optPBE-vdW gives Ni2AuIn (space group P4/mmm) a softest optical mode frequency at q = 0 (negative if unstable) of 88.88 cm⁻¹.